the dissociation of adsorbed HCO into adsorbed CO and H on Ru(101̄5) was studied in rev-vdW-DF2 (remark: not checked against measurements), where its energy change of the surface reaction, each species adsorbed on its own equals -0.70 eV.
The reaction H* + H* → H2(g) (recombinative desorption) at the two atoms of one dimer (Si-H and Si-H) on otherwise clean Si(001)-2×1, calculated in a cell of four dimers (1.18 nm² cell) was studied in r²SCAN+rVV10 (remark: not checked against measurements), where its ΔE_rxn (separated products) equals 2.10 eV, its reaction energy with products still adsorbed equals 2.04 eV and its desorption energy of the gaseous product equals 0.06 eV.
The reaction HfCl4 → HfCl3* + Cl* on bare (100) face of copper (surface cell area 1.01 nm²) was studied in RPBE//r²SCAN+rVV10 (remark: not checked against measurements), where its reaction energy to the adsorbed products, relative to the separated reactants equals 0.51 eV.
the conversion of adsorbed MoF₆ and adsorbed boron into adsorbed MoF₅ and adsorbed BF on Mo(111) was studied in r²SCAN+rVV10//rev-vdW-DF2 (remark: this method puts whole depositions too far uphill), where its energy change of the surface reaction, each species adsorbed on its own equals -2.25 eV.
Within RPBE//rev-vdW-DF2, the reaction MoH2Cp2* → MoH2(Cp)* + (Cp)* on Si-terminated hexagonal MoSi2(10-11) (remark: this method puts whole depositions too far uphill) is found to have an energy change of the surface reaction, each species adsorbed on its own of -1.36 eV.
The reaction [C5H13O2Si]* + Ru(dmbd)(CO)3 → [C5H13O2Si]Ru(dmbd)(CO)2* + CO (Ru(dmbd)(CO)3 = tricarbonyl(2,3-dimethylbutadiene)ruthenium) at a full inhibitor layer of trimethoxy(propyl)silane (bound by Si(nPr)(OMe)3 + H* → SiC5H13O2* + CH4O; 2.8 per nm²), less one molecule per cell, on amorphous SiO2 with 4.1 OH per nm² (1.45 nm² cell) was studied in ωB97M-V//r²SCAN+rVV10 (remark: not checked against measurements; one patch of a glass that a learned potential made; the slab has a lower form), where its reaction energy to the adsorbed products, relative to the separated reactants equals 0.66 eV and its overall reaction energy, separated reactants to separated products equals 0.81 eV.
Within RPBE//rev-vdW-DF2, the reaction Ti(N(CH3)2)Cl* → Ti(N(CH3)2)* + Cl* on N/Ti-terminated TiN(100) (remark: this method puts whole depositions too far uphill) is found to have an energy change of the surface reaction, each species adsorbed on its own of 1.45 eV.
Within HSE06-D3(BJ)//r²SCAN+rVV10, the reaction O-H* + (O)2Hf(NEtMe)2* → (O)3Hf(NEtMe)* + HNEtMe (later ligand exchange; following O-H* + Hf(NEtMe)4 → O-Hf(NEtMe)3* + HNEtMe and then O-H* + O-Hf(NEtMe)3* → (O)2Hf(NEtMe)2* + HNEtMe; the grafted Hf is bonded to three O of the surface) on hydroxylated m-HfO₂(001), OH_br density = 7.6 nm⁻² (br = bridging) (1.06 nm² supercell) (remark: not checked against measurements; may be largely strain) is found to have a ΔE_rxn (separated products) of 0.91 eV, a reaction energy with products still adsorbed of -0.38 eV and a desorption energy of the gaseous product of 1.29 eV.
Within r²SCAN+rVV10//rev-vdW-DF2, the reaction Rh(MeCp)(chd)* → Rh(cyclo[CH2CHCHCHCHCH])(MeCp)* + H* on Rh(111) (chd: 1,3-cyclohexadiene) (remark: this method puts whole depositions too far uphill; the slab's lower magnetic state isn't used) is found to have an energy change of the surface reaction, each species adsorbed on its own of -2.69 eV.
The reaction [C2H5O]* + Hf(NMe2)4 → NMe2* + [C2H5O]Hf(NMe2)3 (Hf(NMe2)4 = tetrakis(dimethylamido)hafnium) at a full inhibitor layer of ethanol (bound by EtOH → C2H5O* + ½ H2; 6.7 per nm²) on bare W(110) (1.48 nm² cell) was studied in optB88-vdW//r²SCAN+rVV10 (remark: not checked against measurements), where its reaction energy to the adsorbed products, relative to the separated reactants equals 0.06 eV.
the reaction Sc(cyclo[C(CH2)CHCHCHCH])(MeCp)* → Sc(MeCp)* + cyclo[C(CH2)CHCHCHCH]* on Al/Sc-terminated Al3Sc(111) was studied in optB88-vdW//rev-vdW-DF2 (remark: this method puts whole depositions too far uphill), where its energy change of the surface reaction, each species adsorbed on its own equals -0.05 eV.
Within r²SCAN+rVV10, the reaction Si-O + H2 → Si-H + H-O of one molecule with one Si-O bond in B- and P-doped silica glass with B:P:Si = 3:2:14 (simulated as Si₂₈B₆P₄O₇₅) (for cleavage of one 1.61 Å bond selected for a low transition-state energy, where the attacked Si has 4 O neighbors and the departing O has 2 Si neighbors, with an Si–O–Si angle of 149°) (remark: this method missed its lab check on reaction energies; the glass is a bond-switching model) is found to have a net reaction energy E_rxn (reference: molecule in vacuum and empty glass matrix, negative values favorable) of 0.91 eV.
the reaction CH2C* → CH2* + C* on Al/Co-terminated CoAl(110) was studied in r²SCAN+rVV10//rev-vdW-DF2 (remark: not checked against measurements; the slab's lower magnetic state isn't used), where its energy change of the surface reaction, each species adsorbed on its own equals 0.62 eV.
Within HSE06-D3(BJ)//r²SCAN+rVV10, the reaction Si-H* + MoOCl4 → Si-Cl* + MoHOCl3 on 4H-SiC(0001) slab with every top-layer silicon atom terminated by one hydrogen atom (surface cell area 0.98 nm²) (remark: not checked against measurements; on the hexagonally stacked one of this polytype's two terraces) is found to have a reaction energy to the adsorbed products, relative to the separated reactants of -1.11 eV, an overall reaction energy, separated reactants to separated products of -0.57 eV and a desorption energy of the gaseous by-product of 0.54 eV.
the reaction MoOI* → MoI* + O* on Si-terminated Mo3Si(110) was studied in optB88-vdW//rev-vdW-DF2 (remark: this method puts whole depositions too far uphill), where its energy change of the surface reaction, each species adsorbed on its own equals 0.42 eV.
SiF₃(ads) → SiF₂(ads) + F(ads) on Si-terminated C54-phase TiSi₂(111) was studied in RPBE//rev-vdW-DF2 (remark: not checked against measurements), where its energy change of the surface reaction, each species adsorbed on its own equals 0.38 eV.
Within RPBE//r²SCAN+rVV10, the reaction HfCl3* → HfCl2* + Cl* (further dissociation; following HfCl4 → HfCl3* + Cl*; the grafted Hf is bonded to three O of the surface) on clean amorphous InGaZnO₄ surface (cell area 1.16 nm²) (remark: not checked against measurements; one patch of a glass that a learned potential made) is found to have a reaction energy (to the product, at the best site found) of -0.28 eV.